r2SCAN predicts that the (110) surface of antiperovskite Sc3InB (Pm-3m) has a surface energy σ of 1.59 J/m².
r²SCAN+rVV10 predicts that the (110) surface of Hg2Si3S8 (P-4) has a surface energy σ of 0.83 J/m².
r2SCAN predicts that Ca2MgHgS4(01-12) (No. 164) has a surface energy σ of 0.36 J/m².
PBEsol predicts that MgSi9C9(0001) (No. 156) (remark: may be polar) has a surface energy σ of 3.16 J/m².
r²SCAN+rVV10 predicts that PtSnSe(111) (No. 198) (remark: may be polar) has a surface energy σ of 1.24 J/m².
r²SCAN+rVV10 predicts that Ba3Bi2O(150) (No. 63) has a surface energy σ of 0.51 J/m².
r²SCAN+rVV10 predicts that Li2BeSnTe4(101) (No. 82) (remark: may be polar) has a surface energy σ of 0.46 J/m².
r²SCAN+rVV10 predicts that the (120) surface of InAl4N5 (I-4) has a surface energy σ of 2.46 J/m².
r²SCAN+rVV10 predicts that CsGaS2-mC16(130) has a surface energy σ of 0.27 J/m².
r²SCAN+rVV10 predicts that the (02-21) surface of NdN (R3m) has a surface energy σ of 1.67 J/m².
r2SCAN predicts that ScAs(21-30) (No. 187) (remark: perhaps lowered by a distortion) has a surface energy σ of 1.05 J/m².
r2SCAN predicts that Mg2Zn3Ga(0001) (No. 194) (another termination) has a surface energy σ of 0.84 J/m².
r²SCAN+rVV10 gives SmHgW2O8(011) (No. 2) a surface energy σ of 0.77 J/m².
r2SCAN gives Ta5Nb2(11-21) (No. 191) a surface energy σ of 2.43 J/m².
r²SCAN+rVV10 predicts that SrAl2Ge2As2(01-15) (No. 166) has a surface energy σ of 0.89 J/m².
r2SCAN predicts that Cs2Rb3KTa2O8(10-1) (No. 1) has a surface energy σ of 0.26 J/m².
r2SCAN predicts that Y3Al3Cr2O12(100) (No. 230) (remark: may be polar) has a surface energy σ of 1.97 J/m².
r2SCAN predicts that Ca3Al2N4(001) (No. 15) has a surface energy σ of 1.40 J/m².
r²SCAN+rVV10 gives CaYbSi(331) (No. 216) a surface energy σ of 0.90 J/m².
r2SCAN predicts that MnAuSn(100) (No. 216) has a surface energy σ of 1.04 J/m².
r2SCAN predicts that NiGa4Al5(110) (No. 123) (without spin polarization) has a surface energy σ of 0.87 J/m².
r²SCAN+rVV10 predicts that Ca4LaN3(0001) (No. 166) has a surface energy σ of 0.56 J/m².
r2SCAN predicts that the (321) surface of Nb6IrSi (F4132) has a surface energy σ of 2.58 J/m².
r²SCAN+rVV10 gives Sn3Sb4(10-11) (No. 166) a surface energy σ of 0.52 J/m².
r2SCAN predicts that NaPd3Hg5(010) (No. 39) has a surface energy σ of 0.54 J/m².
r2SCAN gives the (001) surface of Cs2PbGe (P-42c) a surface energy σ of 0.20 J/m².
r2SCAN predicts that La3Th4N7(11-20) (No. 146) has a surface energy σ of 1.35 J/m².
PBEsol predicts that AlTi4N3 MAX phase(10-10) has a surface energy σ of 2.01 J/m².
r2SCAN gives CaRhIr(001) (No. 74) a surface energy σ of 1.68 J/m².
r2SCAN gives the (11-20) surface of BiCuTe2 (P3m1) a surface energy σ of 0.29 J/m².
r2SCAN predicts that KLiLu2O4(01-12) (No. 164) has a surface energy σ of 0.74 J/m².
r2SCAN predicts that AlGe2Si2As(11-20) (No. 156) has a surface energy σ of 1.21 J/m².